Simulation summary

GGA-PBEsol run on Sn2Si4C5Ge (Pm) (remark: doubtful: it includes the strain energy of another functional's geometry) finished: formation energy = 0.30 eV per atom
GW (G0W0@PBE) run on tetragonal Sr2PbTiO6 (P4mm), +4.5% [110]/[001] shear strain finished: computed smallest direct gap = 2.006 eV
HSE06@PBE run on orthorhombic La3NbO7 (Cmcm), uniaxial [100] strain of +2.4% finished: computed band gap = 4.83 eV; vs observed: unstrained La3NbO7 (phase not stated): band gap 3.9 eV (powder)
GGA-PBEsol run on orthorhombic Ta5NbC3N3 (Imm2) finished: density of states within about 0.4 eV of the Fermi level = 0.323 states/eV per atom
PBE+U run on orthorhombic BiMnO3 (Pnma) finished: formation energy = -1.81 eV per atom
GGA-PBEsol run on orthorhombic Li2Sr2CTe (Pmn2_1), uniaxial [100] strain of -0.8% finished: volume = 21.7 Å³ per atom
PW91 run on tetragonal ZrTi3NbN5 (I4mm), under biaxial strain of +3% in the (001) plane, other dimensions fixed finished: density of states within about 0.2 eV of the Fermi level = 0.479 states/eV per atom
DFT-LDA run on tetragonal ZnPbS2 (P4mm) finished: mean Fermi velocity = 4.779 10⁵ m/s